Simulation summary

At the rev-vdW-DF2 level, CH2CHCHCH2-precovered Mo(110) (1.8 CH2CHCHCH2 per nm²) with adsorbed CH3O (supercell area of 1.12 nm²) (remark: the layer has a lower arrangement that the search missed) shows a d_min(O–Mo), adsorbate O to surface Mo of 2.13 Å, an intra-adsorbate C–H bond length of 1.10 Å and an intra-adsorbate C–O bond length of 1.44 Å.